{"compound": "monoclinic CdPbRb2Br4Cl2", "space_group": "P21/c", "method": "r2SCAN+rVV10", "net magnetic moment μ [Bohr magnetons per atom]": 0.0}
{"compound": "tetragonal BiSnCs", "space_group": "P-4m2", "method": "Boltzmann equation in r2SCAN", "off-diagonal share of the lattice thermal conductivity at 300 K from r2SCAN Boltzmann transport [%]": 16.99, "max/min LTC anisotropy at 300 K (DFT-r2SCAN + BTE)": 1.13, "minimum over directions of the lattice thermal conductivity κl at 300 K from r2SCAN Boltzmann transport [W/m·K]": 0.20, "mean fractional phonon linewidth at T = 300 K from r²SCAN Boltzmann transport calculations [%]": 5.81, "mean phonon thermal conductivity at 300 K calculated with the r2SCAN functional [W/m·K]": 0.21}
{"compound": "MgHf2Os", "space_group": "Fm-3m", "method": "r2SCAN, intrinsic part, bands filled at 300 K", "unconventional spin Hall conductivity (r²SCAN, spin polarisation along the spin flow) [ħ/e S/cm]": 0, "spin Hall conductivity σSH from the r2SCAN meta-GGA [ħ/e S/cm]": -184}
{"compound": "orthorhombic AuAgK2", "space_group": "Pmma", "method": "r2SCAN+rVV10", "net magnetic moment μ [Bohr magnetons per atom]": 0.0}
{"compound": "orthorhombic Ga5InN6", "space_group": "Pmc21", "system": "temperature: 300, bands: hse06, carriers: holes, doping: 19", "method": "phonons at Γ and the response to a field (r2SCAN)", "static dielectric constant used in AMSET": 10.5, "effective energy of the polar optical phonons [meV]": 85}
{"compound": "GaAl3S6", "space_group": "Pc", "system": "(010) surface", "method": "r2SCAN", "surface energy γ [J m-2]": 0.5}
{"compound": "rhombohedral TiSc2B4N", "space_group": "R-3m", "method": "r2SCAN", "r2SCAN electron-phonon resistivity at 300 K in the lowest-resistivity direction, including any SOC correction [micro-ohm cm]": 10.83}
{"compound": "rhombohedral ScGeTe3", "space_group": "R-3", "method": "r2SCAN", "K0 [GPa]": 18}